Computed values

BiFeIn2O6 (R3), at T = 300 K | r²SCAN+U | κ_lat 4.1 W/m·K | lattice thermal conductivity κ_pure of isotopically pure material 4.1 W/m·K | κ_lat (grain size 100 nm) 2.6 W/m·K | lattice component of thermal diffusivity 1.6 mm²/s | volumetric heat capacity at constant volume 2.64 MJ/(m³ K) | heat-capacity-weighted phonon–phonon linewidth in per cent of frequency 3.3
AgCd2GaO4 (I-42m) | HSE06 + spin-orbit coupling | a-axis Seebeck coefficient αa (undoped, T = 600 K) -670 μV K⁻¹ | a-axis Seebeck coefficient αa (undoped, T = 900 K) -445 μV K⁻¹ | Sc (undoped, 600 K) -859 μV K⁻¹ | Sc (undoped, 900 K) -570 μV K⁻¹
La3Ga5O12 (Ia-3d) | r²SCAN | pressure dependence ∂νi/∂P of the highest-frequency vibration 5.3 cm-1/GPa | mode Grüneisen parameter γ of the highest optical phonon 1.23 | lowest Grüneisen parameter among modes from 50 cm-1 upward 0.4 | bulk modulus 161 GPa
AuLaOS (Cmme), at T = 300 K | r²SCAN | median phonon group velocity (heat-carrying modes, minimum-κ direction) 1.7 km/s | τ_median of heat carriers along the axis of smallest κ 62 ps
BeCdS2 (Pmc21), at T = 600 K | r²SCAN | phonon frequency below which 50% of the heat is carried for a grain size of 100 nm 62 cm-1 | phonon frequency below which 90% of the heat is carried for a grain size of 100 nm 233 cm-1
In2Se5 (Cc), at 300 K | r²SCAN+rVV10 | cutoff frequency for 50% of the phonon heat transport 29 cm-1 | cutoff frequency for 90% of the phonon heat transport 76 cm-1
FeNb2PdSn2 (I-42d), holes | r²SCAN + spin-orbit coupling (remark: The undoped crystal's own electrons and holes change the coefficient by 10 μV/K or more up to 10¹⁹ per cm³ at 600 K and up to 10²⁰ at 900 K, and the second set's often at heavier doping and lower temperature too. Those values, of which some even have their sign reversed, hang on the gap, and on giving electrons and holes the same relaxation time. HSE06 gives these bands a gap of 0.81 eV) | Seebeck coefficient at 600 K and a carrier concentration of 1e+18 cm⁻³ 321 μV K⁻¹ | Seebeck coefficient at 600 K and a carrier concentration of 1e+19 cm⁻³ 544 μV K⁻¹ | Seebeck coefficient at 600 K and a carrier concentration of 1e+20 cm⁻³ 356 μV K⁻¹ | Seebeck coefficient at 600 K and a carrier concentration of 1e+21 cm⁻³ 167 μV K⁻¹
AgSeSrTe2Y (Cmcm) | HSE06 + spin-orbit coupling | thermoelectric power of the undoped crystal at 900 K with density-of-states scattering -118 μV K⁻¹